Computed values

ωB97X-D3(BJ) gives gaseous NbCl2⁺ (triplet, cation of: niobium dichloride) an energy of zero-point vibrations of 0.066 eV.
ωB97X-D3(BJ) predicts that gaseous ReH2⁻ (quintet, anion of: rhenium dihydride) has an energy of zero-point vibrations of 0.241 eV.
ωB97X-D3(BJ) gives gaseous HfBr⁻ (triplet, anion of: hafnium monobromide) an energy of zero-point vibrations of 0.012 eV and a harm. freq. of 187 cm⁻¹.
ωB97X-D3(BJ) predicts that gaseous HfCp(NH2)3 (name: triamido(cyclopentadienyl)hafnium) has an energy of zero-point vibrations of 4.330 eV.
ωB97X-D3(BJ) predicts that gaseous SnOBr⁻ (singlet, anion of: bromooxotin) has an energy of zero-point vibrations of 0.070 eV.
ωB97X-D3(BJ) predicts that gaseous B(SH)2⁺ (singlet, cation of: bis(sulfanyl)boron) has an energy of zero-point vibrations of 0.606 eV, a lowest harmonic vibrational frequency of 274 cm⁻¹ and a highest harmonic vibrational frequency of 2666 cm⁻¹.
ωB97X-D3(BJ) gives gaseous W(CF3)F5⁺ (doublet, rearranged, cation of: pentafluoro(trifluoromethyl)tungsten) an energy of zero-point vibrations of 0.741 eV.
ωB97X-D3(BJ) gives gaseous SiOCl(OH)⁺ (doublet, cation of: chloro(hydroxo)oxosilicon) an energy of zero-point vibrations of 0.518 eV, a lowest harmonic vibrational frequency of 208 cm⁻¹ and a highest harmonic vibrational frequency of 3832 cm⁻¹.
ωB97X-D3(BJ) predicts that gaseous Zr(OMe)4(CO)⁺ (doublet, cation of: carbonyltetramethoxozirconium) has an energy of zero-point vibrations of 4.675 eV.
ωB97X-D3(BJ) predicts that gaseous ZnCl (name: zinc monochloride) has an energy of zero-point vibrations of 0.024 eV and a harm. freq. of 380 cm⁻¹.
ωB97X-D3(BJ) gives gaseous La(SMe)3 (name: tris(methanethiolato)lanthanum) an energy of zero-point vibrations of 3.185 eV.
ωB97X-D3(BJ) gives gaseous CH2FCH2 (name: 2-fluoroethyl radical) an energy of zero-point vibrations of 1.443 eV, a lowest harmonic vibrational frequency of 129 cm⁻¹ and a highest harmonic vibrational frequency of 3296 cm⁻¹.
ωB97X-D3(BJ) gives gaseous SnH2(OMe)2⁻ (doublet, anion of: dihydridodimethoxotin) an energy of zero-point vibrations of 2.546 eV.
ωB97X-D3(BJ) gives gaseous FeCp(SiH3)(CO) (name: carbonyl(cyclopentadienyl)(silyl)iron) an energy of zero-point vibrations of 3.231 eV.
ωB97X-D3(BJ) predicts that gaseous C2F5COF (name: pentafluoropropionyl fluoride) has an energy of zero-point vibrations of 1.067 eV.
ωB97X-D3(BJ) predicts that gaseous SbCl2(SMe)⁺ (doublet, cation of: dichloro(methanethiolato)antimony) has an energy of zero-point vibrations of 1.113 eV, a lowest harmonic vibrational frequency of 40 cm⁻¹ and a highest harmonic vibrational frequency of 3193 cm⁻¹.